First-principles data

Within rev-vdW-DF2//r²SCAN+rVV10, the reaction N(surface) + 3 HF(g) → 3 F(surface) + NH3(g) on initially bare GaN(10-10), after replacing 1.0 N per nm² by 3 F each (0.99 nm² cell) (remark: not checked against measurements) is found to have a mean reaction energy between zero coverage and this coverage of -3.80 eV. Within RPBE on rescaled PBEsol geometries, the cobalt impurity atom on the (111) facet of cubic Cu [No. 225] (Co substituting for a surface-layer Cu atom at the foot of the close-packed B-type step (triangular microfacet) on unreconstructed vicinal (332), terrace width 11.7 Å, one Co per 7.6 Å of step) is found to have a μ(Co) of 1.5 Bohr magnetons.